Simulation summary

DFT-r2SCAN run on C3 Ge1 O8 (C2, no. 5) (remark: doubtful: it includes the strain energy of another functional's geometry) finished: heat of formation = -1.10 eV atom⁻¹
DFT-PBEsol run on Ge1 Ir1 Pd3 Si3 (Pm, no. 6) finished: heat of formation = -0.61 eV atom⁻¹
MS2 run on N6 W5 Zr1 (C2/m, no. 12) (remark: doubtful: it includes the strain energy of another functional's geometry) finished: heat of formation = -0.18 eV atom⁻¹
DFT-PBEsol run on Al1 In3 P4 (P-43m, no. 215) finished: heat of formation = -0.29 eV atom⁻¹
DFT-PBEsol run on SnSi3C2Ge2 (Amm2) finished: heat of formation = 0.38 eV atom⁻¹
DFT (LDA) run on B1 C1 Fe1 Sc1 (P4mm, no. 99) (remark: doubtful: it includes the strain energy of another functional's geometry) finished: heat of formation = -0.27 eV atom⁻¹
MACE-MPA-0 (machine-learned potential) run on C1 N2 Nb2 Zr1 (P-3m1, no. 164) finished: heat of formation = -1.09 eV atom⁻¹
DFT-PBE run on MoAg (Cmmm) finished: heat of formation = 0.53 eV atom⁻¹
DFT (LDA) run on Cr1 Mo1 N4 W2 (P3m1, no. 156) (remark: doubtful: it includes the strain energy of another functional's geometry) finished: heat of formation = -0.73 eV atom⁻¹
PET-OMAD-S (machine-learned potential) run on TaWCN (Cm) finished: heat of formation = -0.70 eV atom⁻¹
DFT-PBE run on ScTaO4 (C2/c) finished: heat of formation = -3.19 eV atom⁻¹
DFT-r2SCAN run on ReB2-type ruthenium diboride finished: heat of formation = -0.29 eV atom⁻¹